Computed values

the gas-phase reaction GaMe2Cl + H2O → GaMe2(OH) + HCl by ωB97M-V//PBE0-D3(BJ) (remark: not checked against measurements) => ΔH_rxn at 298 K 64.9 kJ mol⁻¹, ΔG_r at 298 K and 1 bar 65 kJ mol⁻¹, ΔG_r at 500 K and 1 bar 64 kJ mol⁻¹, ΔG_r at 700 K and 1 bar 63 kJ mol⁻¹